Simulation summary

Within rev-vdW-DF2, one Nb atom on free-standing pristine monolayer 1H-NbS2 (at the transition state for passing through) is found to have a distance from the sheet's mid-plane of 0.46 Å, a Bader charge of Nb of 1.39 e, a Hirshfeld moment of Nb of 0.00 μB, a net spin moment of 0 μB, a shortest Nb-S distance of 2.33 Å and a shortest Nb-Nb distance of 2.68 Å.
single Sc adatom on a free-standing pristine hexagonal SiO2 bilayer (where it lands) was studied in r²SCAN+rVV10 (remark: this method missed its lab check), where its distance from the sheet's mid-plane equals 2.56 Å.
one K atom on free-standing graphene with a trivacancy (where it lands) was studied in r²SCAN+rVV10 (remark: this method missed its lab check), where its distance from the sheet's mid-plane equals 2.14 Å.
Within r²SCAN+rVV10, Al adatom on free-standing 1H-phase MoS2 monolayer under 6% biaxial tension with a top-face and a bottom-face S vacancy placed as close as possible (at the transition state for passing through) is found to have a distance from the sheet's mid-plane of 0.00 Å, a Bader charge of Al of 1.24 e, a Hirshfeld moment of Al of 0.06 μB, a net spin moment of 1 μB, a shortest Al-Mo distance of 2.48 Å and a deformation energy of the sheet of 0.81 eV.
Within r²SCAN+rVV10, single Zr atom on free-standing graphene with a C monovacancy (where it lands) (remark: this method missed its lab check) is found to have a distance from the sheet's mid-plane of 1.56 Å.
Mo single atom on free-standing 1L 1H-MoS2 with three S column vacancies about one ring (where it lands) was studied in r²SCAN+rVV10 (remark: this method missed its lab check), where its distance from the sheet's mid-plane equals 1.39 Å.
Within r²SCAN+rVV10, one Cu atom on unsupported monolayer 1H-MoS2 with a 21.8° tilt boundary of pentagon-heptagon pairs, Mo-Mo bonded (at the transition state for passing through) is found to have a distance from the sheet's mid-plane of 0.00 Å, a Bader charge of Cu of 0.03 e, a Hirshfeld moment of Cu of 0.16 μB, a net spin moment of 1 μB, a shortest Cu-S distance of 2.28 Å and a shortest Cu-Mo distance of 2.40 Å.
one Cl atom on free-standing pristine monolayer h-BN (at the transition state for passing through) was studied in r²SCAN+rVV10 (remark: bonds of the sheet break open), where its distance from the sheet's mid-plane equals 0.50 Å, its Bader charge of Cl equals -0.66 e, its magnetic moment in the PAW sphere of Cl equals 0.11 μB, its shortest distance from the guest Cl to the sheet's B equals 1.73 Å, its largest displacement of an atom of the sheet equals 2.93 Å and its deformation energy of the sheet equals 12.44 eV.
one Cu atom on free-standing monolayer 1H-MoSe2 with two Se vacancies, one in each face and as close as they can be (at the transition state for passing through) was studied in r²SCAN+rVV10, where its distance from the sheet's mid-plane equals 0.00 Å, its Bader charge of Cu equals -0.49 e, its Hirshfeld moment of Cu equals 0.02 μB, its net spin moment equals 1 μB, its shortest Cu-Mo distance equals 2.22 Å and its deformation energy of the sheet equals 2.84 eV.
one W atom on free-standing pristine monolayer h-BN, at 4% biaxial tension (where it lands) was studied in r²SCAN+rVV10 (remark: this method missed its lab check), where its distance from the sheet's mid-plane equals 2.53 Å.
Within r²SCAN+rVV10, Ag/1H-MoSe2 free-standing monolayer with a four-Se vacancy cluster made of two adjacent empty columns (one Ag atom) (at the transition state for passing through) is found to have a distance from the sheet's mid-plane of 2.96 Å, a Bader charge of Ag of 0.39 e, a Hirshfeld moment of Ag of 0.00 μB, a net spin moment of 1 μB, a shortest Ag-Se distance of 2.48 Å and a shortest Ag-Mo distance of 2.94 Å.
one Al atom on free-standing pristine monolayer 1H-WS2 (at the transition state for passing through) was studied in r²SCAN+rVV10, where its distance from the sheet's mid-plane equals 0.00 Å, its Bader charge of Al equals 2.33 e, its Hirshfeld moment of Al equals 0.07 μB, its net spin moment equals 1 μB, its shortest Al-W distance equals 2.27 Å and its shortest Al-S distance equals 2.35 Å.
one Sb atom on free-standing monolayer 1H-MoS2 with a 21.8° tilt boundary of pentagons and heptagons, with S-S bonds (at the transition state for passing through) was studied in r²SCAN+rVV10, where its distance from the sheet's mid-plane equals 0.71 Å, its Bader charge of Sb equals 1.01 e, its Hirshfeld moment of Sb equals 0.06 μB, its net spin moment equals 1 μB, its shortest Sb-S distance equals 2.36 Å and its shortest Sb-Mo distance equals 2.70 Å.
Within r²SCAN+rVV10, isolated W atom on substrate-free 1T-HfSe2 single layer with a cross-layer Se vacancy pair on nearest-neighbour top and bottom sites (where it lands) (remark: this method missed its lab check) is found to have a distance from the sheet's mid-plane of 1.73 Å.
one Ti atom on free-standing monolayer 1H-MoTe2 with two Te vacancies, one in each face and as close as they can be (at the transition state for passing through) was studied in r²SCAN+rVV10, where its distance from the sheet's mid-plane equals 1.52 Å, its Bader charge of Ti equals 1.17 e, its Hirshfeld moment of Ti equals 0.22 μB, its net spin moment equals 2 μB, its shortest Ti-Mo distance equals 2.40 Å and its shortest Ti-Te distance equals 2.69 Å.
single Li atom on freestanding graphene containing a C monovacancy at 4% biaxial tension (where it lands) was studied in r²SCAN+rVV10 (remark: this method missed its lab check), where its distance from the sheet's mid-plane equals 1.36 Å.
Within r²SCAN+rVV10, one Ta atom on free-standing monolayer h-BN with a six-atom hole (one ring) whose 6 rim atoms each carry one H (at the transition state for passing through) is found to have a distance from the sheet's mid-plane of 1.06 Å, a Bader charge of Ta of 0.76 e, a Hirshfeld moment of Ta of 2.47 μB, a net spin moment of 3 μB, a shortest Ta-H distance of 1.80 Å and a shortest Ta-B distance of 2.21 Å.
one Pb atom on free-standing nanoporous graphene with a pore made by removing one carbon hexagon, its 6 rim atoms replaced by N (where it lands) was studied in r²SCAN+rVV10 (remark: this method missed its lab check), where its distance from the sheet's mid-plane equals 0.00 Å.
one Ga atom adsorbed on free-standing monolayer graphene with a pentagon-heptagon grain boundary of tilt angle 21.8° (at the transition state for passing through) was studied in r²SCAN+rVV10, where its distance from the sheet's mid-plane equals 0.06 Å, its Bader charge of Ga equals 1.39 e, its Hirshfeld moment of Ga equals 0.00 μB, its net spin moment equals 0 μB, its shortest Ga-C distance equals 1.75 Å and its deformation energy of the sheet equals 8.00 eV.
isolated Pd atom on substrate-free 1T-HfSe2 single layer with a cross-layer Se vacancy pair on nearest-neighbour top and bottom sites (at the transition state for passing through) was studied in r²SCAN+rVV10, where its distance from the sheet's mid-plane equals 0.23 Å, its Bader charge of Pd equals -0.89 e, its Hirshfeld moment of Pd equals 0.01 μB, its net spin moment equals 0 μB, its shortest Pd-Hf distance equals 2.53 Å and its deformation energy of the sheet equals 0.32 eV.
Within r²SCAN+rVV10, a single Cr adatom on suspended graphene with a tetravacancy made by removing one C atom and its three neighbours, each of its 6 edge atoms terminated by one H (at the transition state for passing through) (remark: a lower path may be missing) is found to have a distance from the sheet's mid-plane of 0.42 Å, a Bader charge of Cr of 1.03 e, a Hirshfeld moment of Cr of 4.02 μB, a net spin moment of 4 μB, a shortest Cr-C distance of 2.08 Å and a deformation energy of the sheet of 1.11 eV.
Within r²SCAN+rVV10, a single Mg adatom on free-standing monolayer h-BN containing a B monovacancy with its 3 edge atoms substituted by O (where it lands) (remark: this method missed its lab check) is found to have a distance from the sheet's mid-plane of 3.03 Å.
Within r²SCAN+rVV10, free-standing defect-free h-BN monolayer with one Li adatom, at 4% biaxial tensile strain (where it lands) (remark: this method missed its lab check) is found to have a distance from the sheet's mid-plane of 2.45 Å.
Within r²SCAN+rVV10, a single Mg atom on freestanding graphene with a four-atom vacancy (one C atom and its three neighbours missing) (where it lands) (remark: this method missed its lab check) is found to have a distance from the sheet's mid-plane of 0.32 Å.
Within r²SCAN+rVV10, one Ti atom on free-standing pristine monolayer h-BN (where it lands) (remark: this method missed its lab check) is found to have a distance from the sheet's mid-plane of 2.05 Å.
Pt adatom on free-standing 1H-MoSe2 monolayer with a Mo monovacancy (at the transition state for passing through) was studied in r²SCAN+rVV10, where its distance from the sheet's mid-plane equals 0.00 Å, its Bader charge of Pt equals -0.02 e, its Hirshfeld moment of Pt equals 0.00 μB, its net spin moment equals 0 μB, its shortest Pt-Se distance equals 2.44 Å and its shortest Pt-Mo distance equals 2.82 Å.
Within r²SCAN+rVV10, one Pt atom on free-standing graphene with a six-atom hole (one ring) whose 6 rim atoms each carry one H (at the transition state for passing through) is found to have a distance from the sheet's mid-plane of 0.28 Å, a Bader charge of Pt of 0.10 e, a Hirshfeld moment of Pt of 0.00 μB, a net spin moment of 0 μB, a shortest Pt-H distance of 1.84 Å and a shortest Pt-C distance of 2.06 Å.
single Cd atom on free-standing graphene with a C monovacancy (at the transition state for passing through) was studied in r²SCAN+rVV10, where its distance from the sheet's mid-plane equals 0.06 Å, its Bader charge of Cd equals 0.88 e, its Hirshfeld moment of Cd equals 0.24 μB, its net spin moment equals 2 μB, its shortest Cd-C distance equals 1.92 Å and its deformation energy of the sheet equals 3.69 eV.
Within r²SCAN+rVV10, one In atom on free-standing nanoporous graphene with a pore made by removing one carbon hexagon, its 6 rim atoms replaced by O (at the transition state for passing through) is found to have a distance from the sheet's mid-plane of 0.00 Å, a Bader charge of In of 0.90 e, a shortest In-O distance of 2.82 Å and a deformation energy of the sheet of 0.09 eV.
Within r²SCAN+rVV10, Hf adatom on free-standing 1H-MoSe2 monolayer with a Mo monovacancy (at the transition state for passing through) is found to have a distance from the sheet's mid-plane of 2.32 Å, a Bader charge of Hf of 1.63 e, a Hirshfeld moment of Hf of 0.55 μB, a net spin moment of 2 μB, a shortest Hf-Se distance of 2.42 Å and a deformation energy of the sheet of 1.10 eV.
a single Sb adatom on suspended graphene with a tetravacancy made by removing one C atom and its three neighbours, each of its 6 edge atoms terminated by one H (at its deepest site) was studied in r²SCAN+rVV10, where its distance from the sheet's mid-plane equals 1.73 Å, its Bader charge of Sb equals 0.72 e, its Hirshfeld moment of Sb equals 0.82 μB, its net spin moment equals 1 μB and its shortest Sb-C distance equals 2.17 Å.
single Sn adatom on a free-standing pristine 1T-SnS2 monolayer (where it lands) was studied in r²SCAN+rVV10 (remark: this method missed its lab check), where its distance from the sheet's mid-plane equals 3.13 Å.